First-principles data

compound	space group	case	theory	remark	result	measured
Pb4V2O21Se6	Fdd2	using the r²SCAN-relaxed structure	G₀W₀@r²SCAN	-	calculated band gap 4.16 eV	-
CdCu2GeTe2S2	C2	-	r2SCAN	-	h⁺ polaron eff. mass 0.38 m_0	-
Ti2Co2Pt intermetallic	P4/mbm	-	r2SCAN	-	magnon bandwidth W 1150 meV; max. magnon speed 100 km s⁻¹	-
BaMgP	P4/nmm	-	r²SCAN+rVV10	-	electronic DOS at the Fermi energy 0.31 per eV per atom	-
Pb2V2O11Se2	P-1	using the r²SCAN-relaxed structure	G₀W₀@PBE	-	calculated direct gap Eg^dir 4.11 eV	-
Rh3Ir2Cu intermetallic	P4/mmm	193Ir nuclear gamma resonance (NGR) spectrum	r2SCAN	-	Ir quadrupole splitting -0.10 mm/s; Ir-site Vzz -0.63 ×10²¹ V/m²; Ir quadrupolar asymmetry parameter ηQ 0.00	-
SrCrRhP2	I-4m2	-	r²SCAN+SOC	-	μ_orb of Cr (spins ∥ c) 0.003 μ_B; μ_orb of Rh (spins ∥ c) 0.021 μ_B; m_orb(Cr) for M ∥ a 0.009 μ_B; m_orb(Rh) for M ∥ a 0.002 μ_B	-
Zr2IrAl3 intermetallic	R-3m	193Ir nuclear gamma resonance (NGR) spectrum	r2SCAN	-	Ir quadrupole splitting 2.13 mm/s; Ir-site Vzz 13.8 ×10²¹ V/m²; Ir quadrupolar asymmetry parameter ηQ 0.00	-
magnesium iridium aluminum boride Mg2Ir5AlB2	P4/mbm	-	r2SCAN	-	B quadrupolar asymmetry parameter ηQ 0.22	-
TiTaIrPt intermetallic	I-4m2	-	r2SCAN	-	Pt-site Vzz 2.96 ×10²¹ V/m²; Pt quadrupolar asymmetry parameter ηQ 0.00	-
Ca on In2AsP(110)	-	-	r²SCAN with HSE06 band edges	this method failed a lab check: a barrier's change between two contacts on one III–V crystal; this method failed a lab check: a barrier's change between two nitrides or other such compounds on Si or Ge	n-type SBH -0.34 eV; p-type SBH 1.09 eV	-
Fe4MnB2P	I4/mcm	-	r2SCAN	-	lowest principal unscreened plasma frequency 3.43 eV; lowest bulk plasmon energy 22.87 eV	-
copper tin sulfide Cu2SnS2	Pm	-	r2SCAN	-	one-dimensional r.m.s. amplitude of vibration of copper atoms at 298 K 0.186 Å; one-dimensional r.m.s. amplitude of vibration of tin atoms at 298 K 0.133 Å; one-dimensional r.m.s. amplitude of vibration of sulfur atoms at 298 K 0.135 Å	-
AlGa2Pt2PdZr3	Amm2	-	r2SCAN	-	Pt-site Vzz 28.7 ×10²¹ V/m²; Pt quadrupolar asymmetry parameter ηQ 0.27	-
Bi2Si2O7	C2/m	vanadium on the Bi site	r²SCAN with HSE06 band edges	-	double donor level (2+/+) above Ev 0.84 eV; double donor level (2+/+) below Ec 2.64 eV; donor level (+/0) above Ev 1.57 eV; donor level (+/0) below Ec 1.92 eV; acceptor level (0/-) above Ev 2.69 eV; acceptor level (0/-) below Ec 0.79 eV	-
YIrSi2	Cmcm	193Ir Mössbauer spectrum	r2SCAN	-	Ir quadrupole splitting 0.74 mm/s; Ir-site Vzz 4.73 ×10²¹ V/m²; Ir quadrupolar asymmetry parameter ηQ 0.32	-
MnGeO4	Cmmm	-	r²SCAN+SOC	-	μ_orb of Mn (spins ∥ c) -0.015 μ_B; Mn orbital moment for magnetization along the b axis -0.016 μ_B	-
ordered Cd0.8Zn0.2Te	R3m	-	HSE06+SOC	-	σa/τ (undoped, 600 K) 1.1e-05 ×10¹⁸ per Ω m s; intrinsic c-axis conductivity normalised by the relaxation time τ at 600 K 9.1e-06 ×10¹⁸ per Ω m s; intrinsic c-axis conductivity normalised by the relaxation time τ at 900 K 0.0010 ×10¹⁸ per Ω m s	-
In4CdAs4Se	R3m	-	r²SCAN+rVV10	-	rms vibrational amplitude of selenium in the c direction at 298 K 0.112 Å; root mean square atomic displacement (Se, ⊥ c, 298 K) 0.127 Å	-
cesium copper sulfide CsCuS6	P-1	structure relaxed with r2SCAN+rVV10	G₀W₀@r²SCAN	-	calculated band gap 2.20 eV	band gap = 2.2 eV
a-Al2O3/single-layer MoSe2	-	-	r2SCAN	a learned potential made the glass; this method failed its lab check	density of the dielectric 3.015 g cm⁻³; optical permittivity of the dielectric 2.713	-
Ba4B2ON4	Cmce	N on O's site, in the growth that favours it most	r²SCAN with HSE06 band edges	-	formation energy with the Fermi level at midgap 1.05 eV	-
Hf4Ir2Cu3 intermetallic	P-3m1	-	r2SCAN	-	Ir-site Vzz 4.72 ×10²¹ V/m²; Ir quadrupolar asymmetry parameter ηQ 0.00; modulus of the iridium nuclear quadrupole coupling e²Qq/h 93.2 MHz; highest-frequency Ir NQR line 46.6 MHz	-
MoSeS	P-6m2	-	r²SCAN+SOC	The undoped crystal's own electrons and holes change the coefficient by 10 μV/K or more up to 10¹⁸ per cm³ at 600 K and up to 10¹⁹ at 900 K, and the second set's often at heavier doping and lower temperature too. Those values hang on the gap, and on giving electrons and holes the same relaxation time. r2SCAN usually makes a gap too narrow. HSE06 gives these bands a gap of 0.97 eV	Seebeck coefficient Sa of the undoped material at 300 K -383 uV/K; Sc (undoped, 300 K) 1235 uV/K	-